Computed values

WSiC2 (P6_3mc) | PBE | elastic constant C33: 456.3 GPa | elastic constant C44: 59.73 GPa | Poisson's ratio (Hill average): 0.305 | longitudinal speed of sound in a polycrystal: 6.501 km/s | transverse speed of sound in a polycrystal: 3.443 km/s | elastic Debye temperature: 503.5 K
ZrCdO3 (R32) | PBEsol | elastic constant C33: 195.6 GPa | elastic constant C44: 38.01 GPa | Poisson's ratio (Hill average): 0.376 | longitudinal speed of sound in a polycrystal: 5.713 km/s | transverse speed of sound in a polycrystal: 2.550 km/s | elastic Debye temperature: 362.3 K
YSiGeTaO8 (I-4) | PBEsol | elastic constant C33: 299.8 GPa | elastic constant C44: 58.33 GPa | energy of mixing from YGe2TaO8 and YSi2TaO8 in the I-4 structure: -1.432 meV/atom | Poisson's ratio (Hill average): 0.335 | longitudinal speed of sound in a polycrystal: 6.958 km/s | transverse speed of sound in a polycrystal: 3.465 km/s
NaSbSSe (R3m) | PBE | elastic constant C33: 56.13 GPa | elastic constant C44: 21.02 GPa | Poisson's ratio (Hill average): 0.255 | longitudinal speed of sound in a polycrystal: 4.051 km/s | transverse speed of sound in a polycrystal: 2.323 km/s | elastic Debye temperature: 263.4 K
InTi2N3 (P-3m1) | PBEsol | elastic constant C33: 425.2 GPa | elastic constant C44: 131.3 GPa
AgPdRb2F6 (I4/mmm) | PBEsol | elastic constant C33: 97.28 GPa | elastic constant C44: 13.84 GPa
NbTa2TiC4 (R3m) | PBE | elastic constant C33: 532.4 GPa | elastic constant C44: 231.5 GPa
YScInN3 (P3m1) | r2SCAN | elastic constant C33: 358.9 GPa | elastic constant C44: 93.37 GPa
MoW2NbS8 (P-6m2) | GFN1-xTB (tight binding) (remark: doubtful: it relaxed to a cell whose proportions differ from the given one's by over 8%) | elastic constant C33: 88.37 GPa | elastic constant C44: 7.22 GPa | Poisson's ratio (Hill average): 0.299
RbKSn2O3 (R-3m) | PBEsol | elastic constant C33: 52.83 GPa | elastic constant C44: 10.06 GPa | highest zone-centre vibration of the computed cell: 678.5 cm⁻¹ | Poisson's ratio (Hill average): 0.234 | longitudinal speed of sound in a polycrystal: 3.602 km/s | transverse speed of sound in a polycrystal: 2.124 km/s
Mo3TaN4 (P-3m1) | PBEsol | elastic constant C33: 793.8 GPa | elastic constant C44: 240.0 GPa | Poisson's ratio (Hill average): 0.244 | longitudinal speed of sound in a polycrystal: 7.912 km/s | transverse speed of sound in a polycrystal: 4.605 km/s | elastic Debye temperature: 706.0 K
SnCeO4 (I4_1/amd) | PBE | elastic constant C33: 247.1 GPa | elastic constant C44: 39.38 GPa
ordered AlTe0.5Se0.5 (P-6m2) | r2SCAN+D4 | elastic constant C33: 27.72 GPa | elastic constant C44: 6.79 GPa | highest zone-centre vibration of the computed cell: 452.7 cm⁻¹
Al3CuNi (P-3m1) | PBEsol | elastic constant C33: 294.1 GPa | elastic constant C44: 86.93 GPa | Poisson's ratio (Hill average): 0.225 | longitudinal speed of sound in a polycrystal: 7.100 km/s | transverse speed of sound in a polycrystal: 4.229 km/s | elastic Debye temperature: 578.7 K
MoGeSi (I4mm) | PBE | elastic constant C33: 386.9 GPa | elastic constant C44: 162.6 GPa
ordered Ba0.5Sr0.5HfO3 (I-42m) | PBEsol | elastic constant C33: 358.4 GPa | elastic constant C44: 93.20 GPa | Poisson's ratio (Hill average): 0.242 | longitudinal speed of sound in a polycrystal: 6.075 km/s | transverse speed of sound in a polycrystal: 3.542 km/s | elastic Debye temperature: 485.8 K
Sn2Ag3Ni3 (P-4m2) | PBE | elastic constant C33: 122.1 GPa | elastic constant C44: 52.73 GPa | Poisson's ratio (Hill average): 0.401
GaInCdSe4 (I-4) | PBE | elastic constant C33: 42.20 GPa | elastic constant C44: 21.93 GPa | highest zone-centre vibration of the computed cell: 235.5 cm⁻¹ | energy of mixing from CdGa2Se4 and CdIn2Se4 in the I-4 structure: -0.151 meV/atom | Poisson's ratio (Hill average): 0.254 | longitudinal speed of sound in a polycrystal: 3.126 km/s
Cu5W (P6_322) | PBEsol | elastic constant C33: 306.9 GPa | elastic constant C44: 34.92 GPa | Poisson's ratio (Hill average): 0.377 | longitudinal speed of sound in a polycrystal: 4.789 km/s | transverse speed of sound in a polycrystal: 2.126 km/s | elastic Debye temperature: 310.2 K
WTaTe4 (P-6m2) | optB88-vdW | elastic constant C33: 41.76 GPa | elastic constant C44: 11.10 GPa
ZrNbCN (P3m1) | PBE | elastic constant C33: 545.1 GPa | elastic constant C44: 108.7 GPa
YLaSi (I4/mmm) | PBEsol | elastic constant C33: 133.4 GPa | elastic constant C44: 9.44 GPa
MoTiWS6 (P3m1) | GFN1-xTB (tight binding) (remark: doubtful: it relaxed to a cell whose proportions differ from the given one's by over 8%) | elastic constant C33: 77.20 GPa | elastic constant C44: 7.10 GPa | Poisson's ratio (Hill average): 0.305
InAg3O2 (R-3m) | PBEsol | elastic constant C33: 102.2 GPa | elastic constant C44: 0.72 GPa